When Bi on Ta's site in B-Ta2O5 (space group C2/c) is calculated with DFT-HSE06 (remark: spin-orbit coupling matters here, and is left out; the host's gap is unsure), the E(+1/0) - E$_{VBM}$ is 0.63 eV, the E$_{CBM}$ - E(+1/0) is 4.13 eV, the E(0/-2) - E$_{VBM}$ is 2.43 eV and the E$_{CBM}$ - E(0/-2) is 2.33 eV. When a ferroelectric Pca2_1 Hf$_{0.5}$Zr$_{0.5}$O$_{2}$(001) film sandwiched between W(110) electrodes under short-circuit conditions (8 cation planes thick, ordered alloy, bcc W strained to fit the film, abrupt single-domain model, polarization counted from cubic fluorite, with 1/2 F added for each outermost cation at its top interface, polarized toward the top interface) is calculated with RPBE on r2SCAN+rVV10 geometries (remark: not checked against measurements), the normal component of the electric field within the film (negative if directed against the polarisation) is 1.4 MV/cm. We ran optB88-vdW//rev-vdW-DF2 on Ru(C2H5)Cp(CO)2 adsorbed on Ru(10-11) (remark: the same calculation in rev-vdW-DF2 missed its lab check on binding energies; some starts fell apart, so it may be short-lived) and found that its Gibbs adsorption energy within the harmonic approximation at 200 °C and 10 Pa is -1.65 eV, its Gibbs adsorption energy within the harmonic approximation at 300 °C and 10 Pa is -1.33 eV and its Gibbs adsorption energy within the harmonic approximation at 400 °C and 10 Pa is -1.01 eV. When the aqueous cleavage of the In-O bond of In(OH)2(H2O)-OSn(OH)3 (a cluster model of an oxide of In, Ga, Zn or Sn, such as IGZO or ITO) by HF (3 further explicit waters, etchant at 1 mol/L, a path on which the metal first binds the new group) is calculated with ωB97M-V/SMD//B3LYP-D4 (remark: this method missed its lab check; includes the metal's uptake of water; the metal may hold too few waters; forms with a further bridge, which can be much lower, were left out), the electronic energy of the entrance-channel complex relative to the separated-reactant asymptote is -162.3 kJ mol⁻¹, the electronic energy of the first transition state (In-F bond formation) relative to the separated reactants is -134.0 kJ mol⁻¹, the electronic energy of the intermediate (bond intact, new non-water ligand on the metal) relative to separated reactants is -187.5 kJ mol⁻¹, the relative electronic energy of TS2 (In-O scission, separated reactants as zero) is -148.6 kJ mol⁻¹ and the electronic energy of the post-reactive complex measured from the reactants at infinite separation is -152.0 kJ mol⁻¹. When stepped W(110) with a close-packed step and a single W adatom is calculated with transition-state theory on PBEsol with r2SCAN+rVV10's prefactor (remark: the same calculation in r2SCAN+rVV10 missed its lab check on barriers), the adatom jump rate per path on the terrace at 25 °C is 3.1e-05 s⁻¹, the adatom jump rate per path on the terrace at 100 °C is 0.071 s⁻¹, the adatom jump rate per path on the terrace at 250 °C is 470 s⁻¹ and the adatom jump rate per path on the terrace at 400 °C is 62000 s⁻¹. When gaseous BMe2(NH3) (name: amminedimethylboron) is calculated with PBE0-D3(BJ)//ωB97X-D3(BJ) (remark: not checked against measurements), the vertical IE is 5.56 eV and the adiabatic IE is 4.64 eV. When scission of surface-bound CH$_{3}$C into surface-bound CH$_{3}$ and a carbon adatom on the Al/Rh termination of RhAl(110) is calculated with r2SCAN+rVV10//rev-vdW-DF2 (remark: not checked against measurements), the reaction energy with each species adsorbed separately is 1.08 eV. When Ru at the Σ5 (310)[001] symmetric tilt grain boundary in bcc Mo (1.27 solute atoms per nm²) is calculated with DFT-r2SCAN (remark: this method missed its lab check), the segregation energy at the most stable site, relative to the most stable site in bulk Mo (negative = bound) is -0.68 eV. When an In atom (neighbours O at 2.07, 2.10, 2.13, 2.15 and 2.17 Å; nearest metal Ga at 3.02 Å; 2.26 Å from the defect) at an O vacancy (charge +2; the missing O was bonded to 1 In, 1 Ga and 1 Zn; nearest metals Zn at 2.0 Å, In at 2.3 Å, Ga at 2.9 Å, Zn at 3.2 Å and Ga at 3.3 Å) in amorphous InGaZnO4 of low density (4.75 g/cm³) is calculated with LAK ΔSCF on r2SCAN geometries (remark: not checked against measurements; a learned potential made the glass; without the cell's charged background, about 0.2 eV higher per unit of positive charge), the In 3d core-level shift (CLS) from the mean In binding energy in the pristine film is 0.49 eV. When gaseous GeH2Me2 (name: dimethylgermane) is calculated with binary-encounter-Bethe (BEB) theory on Hartree-Fock orbitals with an ωB97M-V threshold (remark: not checked against measurements), the total ionization cross section at an incident electron energy of 100 eV is 9.60 Å², the total ionization cross section at an incident electron energy of 200 eV is 7.35 Å², the total ionization cross section at an incident electron energy of 500 eV is 4.19 Å² and the total ionization cross section at an incident electron energy of 1000 eV is 2.51 Å². We ran harmonic transition-state theory on RPBE//rev-vdW-DF2 on the reaction NiCl2* + SiH3* → NiCl* + SiH3Cl* on Si-terminated NiSi2(111) (remark: the saddle is only one stage's, and another may be higher; DFT didn't follow the whole path) and found that its common logarithm of the rate constant of the forward reaction in s⁻¹ per site, at 200 °C and unit coverages is 3.0, its common logarithm of the rate constant of the forward reaction in s⁻¹ per site, at 300 °C and unit coverages is 4.5, its common logarithm of the rate constant of the forward reaction in s⁻¹ per site, at 400 °C and unit coverages is 5.6 and its log10(k$_{rev}$/s⁻¹) at 300 °C, per site at unit coverages is 2.7. When Al1 Au2 Zr3 (space group Fd-3m, no. 227) (r2SCAN structure) is calculated with DFT-HSE06, the mean Fermi velocity v$_{F}$ is 2.47 ×10⁵ m/s. When gaseous TaCl5(PH3) (name: pentachloro(phosphine)tantalum) is calculated with ωB97M-V without VV10//ωB97X-D3(BJ), the net dipole moment is 3.77 D. When CF$_{2}$C(O)CC(CF$_{3}$)O/Rh(211) is calculated with r2SCAN+rVV10//rev-vdW-DF2 (remark: the same calculation in rev-vdW-DF2 missed its lab check; the slab's lower magnetic state isn't used), the ΔE$_{form}$ (ref. H$_{2}$O(g), CH$_{4}$(g), HF(g), H$_{2}$(g)) is 8.79 eV. When an In atom (neighbours O at 2.03, 2.08, 2.13 and 2.14 Å; nearest metal Zn at 2.94 Å; 2.15 Å from the defect) at an O vacancy (charge +2; the missing O was bonded to 4 In; nearest metals In at 2.1 Å, In at 2.2 Å, In at 2.4 Å, In at 2.8 Å and Zn at 3.0 Å) in amorphous oxide of In and Zn in the atomic ratio 1:2 is calculated with DFT-r2SCAN (remark: such values missed their lab check, which had only other elements; a learned potential made the glass; includes a lasting rearrangement of the glass; the sign means little, as η is near 1), the C_Q(¹¹⁵In) is -193 MHz and the quadrupole asymmetry parameter η is 0.89. We ran DFT-r2SCAN on hexagonal close-packed Re (remark: not checked against measurements; the lattice has imaginary phonons at 295 K in one or more functionals) and found that its ρλ along the a axis at constant λ is 7.23 ×10⁻¹⁶ Ω m², its ρ₀λ product along c (constant mean free path approximation) is 4.54 ×10⁻¹⁶ Ω m² and its ρλ averaged over directions at constant λ is 6.04 ×10⁻¹⁶ Ω m². We ran r2SCAN+rVV10 on the etch step (*Si)(*SiH)SiF2 + HF(g) + NH3(g) → (*SiH)SiF3 + *SiH + NH3(g) (HF breaking the Si-Si back bond, with NH3 as the proton's relay; once the site has reacted with 1 HF) on Si(110) surface with each topmost Si atom bonded to one H atom (1.25 nm² cell) (remark: this method missed its lab check on barriers) and found that its activation barrier (from an intermediate) is 0.25 eV, its E$_{TS}$ (relative to separated reactants) is -0.95 eV, its reverse barrier from the adsorbed products is 1.33 eV and its overall activation barrier including desorption (largest uphill energy difference from any state to a later one) is 0.30 eV. We ran DFT-HSE06 on a C interstitial (C$_{\mathrm{i}}$) in monoclinic HfO$_{2}$ (space group P2$_{1}$/c, no. 14) (net spin 1 μB at charge +3 and 0 μB at charge +2, in a metastable form at charge +3) (remark: one charge is never the lowest (negative U); such energies were too low in their lab check) and found that its vertical PL energy, conduction band electron captured by the defect at q = +3 is 3.28 eV. When the vacancy-Ge pair (V$_{\mathrm{Si}}$–Ge$_{\mathrm{Si}}$) in β-Si$_{3}$N$_{4}$ (charge -1, spin 1/2, about C1 symmetry, nucleus: N with 2 Si at 1.63 Å, 3.17 Å from the atom with the most spin) is calculated with DFT-HSE06, the ¹⁴N principal hyperfine coupling constant (smallest in magnitude) is 4.92 MHz, the intermediate-magnitude principal value of the ¹⁴N hyperfine tensor is 4.99 MHz, the largest-magnitude principal value of the ¹⁴N hyperfine tensor is 9.10 MHz and the part of the ¹⁴N hyperfine constant a$_{iso}$ due to core-electron spin polarization is -1.19 MHz. When an In atom (bonded to 6 O; 2.61 Å from the defect) at interstitial H (charge -1; as a hydroxyl; nearest metals In at 2.6 Å, In at 2.7 Å, In at 3.0 Å, Zn at 3.0 Å and In at 3.2 Å) in amorphous In-Ga-Zn-O (In:Ga:Zn = 4:2:3) is calculated with DFT-r2SCAN (remark: not checked against measurements; a learned potential made the glass; metals trap two of the electrons, and in HSE06 such forms are almost never as stable as charge +1; without the cell's charged background, about 0.2 eV higher per unit of positive charge; with the core hole its sign may differ), the In 1s binding energy shift in the initial-state approximation, relative to the In mean in the pristine film is -0.26 eV and the initial-state In 1s core-level binding energy shift relative to the same atom in the defect-free structure is -0.10 eV. We ran PBEsol (partly with r2SCAN force constants) + T-matrix and Boltzmann transport on Ca on the Si site (Ca$_{\mathrm{Si}}$) in 4H-SiC (space group P6$_{3}$mc, no. 186) (4H polytype, quasi-cubic (k) Si site, charge -2, no free-carrier scattering, 1e20 defects/cm³, averaged over directions) (remark: the same calculation in r2SCAN missed its lab check on dopants that give free carriers; the defect's scattering is probably a little low; from a small supercell, whose images affect the defect strongly) and found that its relative decrease in lattice thermal conductivity κ$_{L}$ at 300 K is 59 % and its extra thermal resistivity at T = 300 K is 3.4 m K/kW. When ABC-type thermal ALD of CoAl (A = CoCp(CO)2, B = Al(CH$_{3}$)$_{2}$Cl, C = H$_{2}$) on CoAl(110) with Al/Co termination (doses: 10 Pa for 2 s then 100 Pa for 10 s then 100 Pa for 10 s, with 5 s purges) is calculated with a mean-field microkinetic model on optB88-vdW//rev-vdW-DF2 (worse than guessing on published processes) (remark: this model missed its lab check; the model has no sink for the precursor's carbon, so any that stays limits growth; no growth of CoAl, with solid Al2O3 favoured; that may be false, as this functional puts deposition too far uphill; not yet steady), the net Al atom uptake per ALD cycle at 100 °C is 0.030 atoms/nm² and the net Co atom uptake per ALD cycle at 100 °C is 0.030 atoms/nm². We ran transition-state theory on r2SCAN+rVV10 on the reaction Ga (second layer) + Si (top layer) → Ga (top layer) + Si (second layer) (direct exchange between the top two layers; the two bonded atoms swap places directly, with no adatom or vacancy to help) on clean Si(001)-(2×1) surface, ε$_{xx}$ = ε$_{yy}$ = −3.0% (2.22 nm² cell) (remark: not checked against measurements) and found that its log₁₀ of the first-order rate constant for crossing the barrier from an intermediate, in s⁻¹, at 400 °C is 6.0, its log₁₀ of the first-order rate constant for crossing the barrier from an intermediate, in s⁻¹, at 600 °C is 7.7, its log₁₀ of the first-order rate constant for crossing the barrier from an intermediate, in s⁻¹, at 800 °C is 8.8 and its log₁₀ of the first-order rate constant for crossing the barrier from an intermediate, in s⁻¹, at 1000 °C is 9.5. When the reaction GeFI$_{3}$(g) + e⁻ → GeI$_{3}$⁺(g) + F⁻(g) + e⁻ is calculated with B2GP-PLYP-D3(BJ)//ωB97X-D3(BJ) (remark: not checked against measurements), the 0 K thermochemical limit for the reaction is 8.92 eV.